## Co2Ga2Se5 (space group P-3m1), on the lattice of Mn2Ga2Se5
rVV10 results
DOS within ~0.2 eV of E_F: 0.323 states/eV per atom
maximum site-projected spin moment: 1.075 μ_B
uniaxial magnetocrystalline anisotropy constant K_u (positive for easy axis): -0.037 MJ/m³
orbital moment m_orb of the most strongly magnetic element: 0.075 μ_B

## ZrCo3 (space group Pm-3m)
r2SCAN results
DOS within ~0.2 eV of E_F: 0.998 states/eV per atom
Fermi velocity averaged over the Fermi surface: 2.689 10⁵ m/s
degree of spin polarisation around E_F: -92.53 %
elastic stiffness c11: 136.7 GPa
elastic stiffness c12: 202.5 GPa
elastic stiffness c44: 104.7 GPa

## NbNi3 (space group Pmmn), -3% uniaxial strain along [100]
r2SCAN results
DOS within ~0.2 eV of E_F: 0.616 states/eV per atom
ΔE vs. the undeformed cell: 10.61 meV per atom
uniaxial stress (tension positive): -9.282 GPa

## SrNiO2 (space group Cmcm, #63), in the SrZnO2 lattice
PBEsol results
DOS within ~0.2 eV of E_F: 0.685 states/eV per atom
degree of spin polarisation around E_F: -55.75 %
maximum site-projected spin moment: 1.285 μ_B

## Ti3Sn (space group Cmcm), +2.25% shear strain between [100] and [010]
r2SCAN results
DOS within ~0.2 eV of E_F: 0.905 states/eV per atom
ΔE vs. the undeformed cell: 0.989 meV per atom
stress in shear: 0.763 GPa

## Co7Ag (space group Fm-3m, #225)
PBEsol results
DOS within ~0.2 eV of E_F: 1.215 states/eV per atom
degree of spin polarisation around E_F: -77.62 %
Voigt–Reuss–Hill shear modulus: 98.44 GPa
Hill Young's modulus E_H: 256.8 GPa
elastic stiffness c11: 291.6 GPa
elastic stiffness c12: 181.8 GPa

## Sr2MoAgO6 (space group C2/m, #12), in the Ba2MoAgO6 lattice
r2SCAN results
DOS within ~0.2 eV of E_F: 0.459 states/eV per atom

## Mn2B2Ga (space group Cmmm, #65)
r2SCAN results
DOS within ~0.2 eV of E_F: 0.710 states/eV per atom
degree of spin polarisation around E_F: -19.28 %
maximum site-projected spin moment: 1.926 μ_B